Calculated properties

LAK on r²SCAN geometries gives a Ga atom (neighbours O at 1.85, 1.90, 1.97 and 2.02 Å; H at 1.72 Å; nearest metal Ga at 2.88 Å; 1.72 Å from the defect) at interstitial H (charge -1; as H on metal; nearest metals Ga at 1.7 Å, In at 2.0 Å, In at 2.7 Å, Ga at 3.1 Å and Ga at 3.1 Å) in a-InGaZnO4 (cooling rate 270 K/ps) (remark: such values missed their lab check; a learned potential made the glass; usually not the lowest form at this charge) a ⁷¹Ga quadrupolar coupling constant C_Q of 6.2 MHz and an EFG asymmetry parameter η of 0.54.